We ran r2SCAN+rVV10 on 3-atom Re cluster on H-covered Si(100)-(2×1), each dimer atom bearing one H (lowest-energy configuration found, surface reaction allowed) (remark: this method missed its lab check; an atom lies within the surface; may include a change of the surface itself; it reacts with the surface, and a lower structure may well be missing) and found that its energy released per atom when isolated adatoms aggregate into the cluster (positive if exothermic) is 0.57 eV.